Calculated properties

Q: What does PET-MAD-S 1.6 (machine-learned potential) give for GeSiCSn (Pmm2) (external pressure of 16 GPa) (remark: doubtful: it relaxed to a cell whose proportions differ from the given one's by over 8%)?
A: The V/N is 15.9 Å³/atom.